Calculated properties

Compound & Case & Functional & Remark & Nickel–nitrogen bond length in the adsorbate [Å] & r_max(C–N), adsorbate-internal bonds [Å] \\
\hline
Ni(dmap)2 adsorbed on Ni/Si-terminated NiSi(111) & dmap: 1-dimethylamino-2-propoxide & rev-vdW-DF2 & some starts fell apart, so it may be short-lived & 2.21 & 1.49 \\